DFT results

4H-SiC in P63mc, Mo on Si's site, 4H polytype, quasi-cubic (k) Si site, charge +2, no free-carrier scattering, 1e20 defects/cm³ / PBEsol (partly with r2SCAN force constants) + T-matrix and Boltzmann transport (remark: the same calculation in r2SCAN missed its lab check on dopants that give free carriers; the defect's scattering is probably a little low; from a small supercell, whose images affect the defect strongly) / mean phonon-defect scattering rate from the force-constant change alone (2 THz) 0.30 ns⁻¹ / mean phonon-defect scattering rate from the force-constant change alone (3 THz) 1.5 ns⁻¹ / mean phonon-defect scattering rate from the force-constant change alone (4 THz) 5.0 ns⁻¹ / mean phonon-defect scattering rate from the force-constant change alone (6 THz) 33 ns⁻¹ / mean phonon-defect scattering rate from the force-constant change alone (8 THz) 74 ns⁻¹ / mean phonon-defect scattering rate from the force-constant change alone (12 THz) 56 ns⁻¹